Simulation summary

With PBE0, we obtain for Ge on Si's site next to S on O's site in alpha-quartz SiO2 (P3221) a binding energy (positive if they attract) (Ge_Si(0) + S_O(+1) → Ge_Si–S_O(+1)) of 0.45 eV, a binding energy (positive if they attract) (Ge_Si(0) + S_O(0) → Ge_Si–S_O(0)) of 0.67 eV and a binding energy (positive if they attract) (Ge_Si(-1) + S_O(0) → Ge_Si–S_O(-1)) of 1.03 eV. Calculations on a lanthanum–lanthanum defect pair (La_Hf–La_Hf) in o-HfO₂ (No. 29) with HSE (remark: the host may rearrange around La_Hf–La_Hf(+1); the host may rearrange around La_Hf(+1)) yield a binding energy (positive if they attract) (La_Hf(0) + La_Hf(+1) → La_Hf–La_Hf(+1)) of 0.53 eV. With r²SCAN, we obtain for a magnesium–vacancy defect pair (Mg_Zr–V_O) in monoclinic ZrO₂ a binding energy (positive if they attract) (Mg_Zr(-2) + v_O(+2) → Mg_Zr–v_O(0)) of 1.55 eV, a binding energy (positive if they attract) (Mg_Zr(-2) + v_O(+1) → Mg_Zr–v_O(-1)) of 0.87 eV and a binding energy (positive if they attract) (Mg_Zr(-2) + v_O(0) → Mg_Zr–v_O(-2)) of 0.04 eV. With HSE, we obtain for a nitrogen–vacancy defect pair (N_C–V_Si) in 4H-SiC (No. 186) (remark: N_C–v_Si can rearrange into a lower defect; v_Si(-4) may not be converged; v_Si can rearrange into a lower defect) a binding energy (positive if they attract) (Fermi level at the conduction band's bottom) of 3.52 eV. Calculations on a lanthanum–vacancy defect pair (La_Al–V_Al) in α-Al₂O₃ with r²SCAN (remark: La_Al–v_Al(-3) may not be converged; La_Al–v_Al can rearrange into a lower defect; v_Al can rearrange into a lower defect) yield a binding energy (positive if they attract) (La_Al(0) + v_Al(-3) → La_Al–v_Al(-3)) of 0.74 eV. Calculations on a carbon–titanium defect pair (C_O–Ti_In) in bixbyite In₂O₃ (No. 206) with PBE0 (remark: C_O–Ti_In(+7) has rearranged away from the named sites; the host may rearrange around C_O–Ti_In(+7); C_O–Ti_In(+7) may not be converged; C_O(+6) may not be converged) yield a binding energy (positive if they attract) (C_O(+6) + Ti_In(+1) → C_O–Ti_In(+7)) of -1.03 eV. With r²SCAN, we obtain for a zinc–vacancy defect pair (Zn_Ga–V_O) in monoclinic Ga₂O₃ a binding energy (positive if they attract) (Zn_Ga(-1) + v_O(+2) → Zn_Ga–v_O(+1)) of 1.37 eV and a binding energy (positive if they attract) (Zn_Ga(-1) + v_O(0) → Zn_Ga–v_O(-1)) of 0.52 eV. Calculations on F on O's site next to a vacancy of Zn in wurtzite ZnO (P63mc) with HSE yield a binding energy (positive if they attract) (F_O(+1) + v_Zn(0) → F_O–v_Zn(+1)) of 0.95 eV, a binding energy (positive if they attract) (F_O(+1) + v_Zn(-1) → F_O–v_Zn(0)) of 1.32 eV and a binding energy (positive if they attract) (F_O(+1) + v_Zn(-2) → F_O–v_Zn(-1)) of 1.66 eV.